| crystal | space group | theory | Θ$_D$ (elastic) [K] |
|---|---|---|---|
| LuAg2GaS4 | I-4 | HSE12s | 197.3 |
| Ba$_2$MgS$_2$I$_2$ | I4/mmm, no. 139 | BLYP+D3(BJ) | 220.4 |
| ordered NiGa$_{0.5}$Al$_{0.5}$ | P4/mmm, no. 123 | PBEsol | 426.8 |
| zirconium tungsten oxide ZrW$_3$O$_8$ | P1, no. 1 | PET-MAD-S 1.6 (machine-learned potential) | 510.9 |